DFT (r2SCAN) gives tetragonal Sr2PtAu3Zn4 (P-4m2, tetragonal) an electrons per atom (filled shells, Pt 5d) of 9.5, a band centre from the Fermi level (filled shells, Pt 5d) of -2.89 eV, an electrons per atom (filled shells, Au 5d) of 9.8, a band centre from the Fermi level (filled shells, Au 5d) of -4.94 eV, an electrons per atom (filled shells, Zn 3d) of 10 and a band centre from the Fermi level (filled shells, Zn 3d) of -7.48 eV.

r2SCAN+rVV10 gives hexagonal Sr2PdCuSb2 (P-6m2, hexagonal) an electrons per atom (filled shells, Sb 5p) of 4.4 and a band centre from the Fermi level (filled shells, Sb 5p) of -2.26 eV.

r2SCAN+U gives NaAgPuBr5 (C2/c) an electrons per atom (filled shells, Ag 4d) of 9.9, a band centre from the valence band top (filled shells, Ag 4d) of -2.07 eV, an electrons per atom (filled shells, Pu 6d) of 1.8, an electrons per atom (filled shells, Pu 5f) of 5.3, a band centre from the valence band top (filled shells, Pu 5f) of -0.65 eV and an electrons per atom (filled shells, Br 4p) of 5.4.

DFT (r2SCAN) predicts that Ba2PdPt4Ge3 (P-4m2) has an electrons per atom (filled shells, Ge 4s) of 1.6, a band centre from the Fermi level (filled shells, Ge 4s) of -8.82 eV, an electrons per atom (filled shells, Ge 4p) of 2.9 and a band centre from the Fermi level (filled shells, Ge 4p) of -3.60 eV.

DFT (r2SCAN) predicts that FrIF2 (R-3m) has an electrons per atom (filled shells, I 5p) of 4.4, a band centre from the valence band top (filled shells, I 5p) of -1.07 eV, an electrons per atom (filled shells, F 2p) of 5.6 and a band centre from the valence band top (filled shells, F 2p) of -3.40 eV.

r2SCAN+U+rVV10 predicts that monoclinic Cu2SbBr6 (C2/m, monoclinic) has an electrons per atom (filled shells, Cu 3d) of 9.7, a band centre from the Fermi level (filled shells, Cu 3d) of -2.34 eV, an electrons per atom (filled shells, Sb 5s) of 1.9, a band centre from the Fermi level (filled shells, Sb 5s) of -7.96 eV, an electrons per atom (filled shells, Sb 5p) of 2.2 and an electrons per atom (filled shells, Br 4p) of 5.4.

r2SCAN+U predicts that Ga-1212 Sr2EuCu2GaO7 has an electrons per atom (filled shells, Eu 5d) of 1.2, a band centre from the valence band top (filled shells, Eu 5d) of -3.37 eV, an electrons per atom (filled shells, Eu 4f) of 6.3, a band centre from the valence band top (filled shells, Eu 4f) of -1.09 eV, an electrons per atom (filled shells, Cu 3d) of 9.2 and a band centre from the valence band top (filled shells, Cu 3d) of -3.76 eV.

r2SCAN+rVV10 predicts that orthorhombic SrLuCuTe3 (Cmcm, orthorhombic) has an electrons per atom (filled shells, Lu 5d) of 2.1, an electrons per atom (filled shells, Lu 4f) of 14, a band centre from the valence band top (filled shells, Lu 4f) of -5.52 eV, an electrons per atom (filled shells, Cu 3d) of 9.8, a band centre from the valence band top (filled shells, Cu 3d) of -2.36 eV and an electrons per atom (filled shells, Te 5s) of 1.8.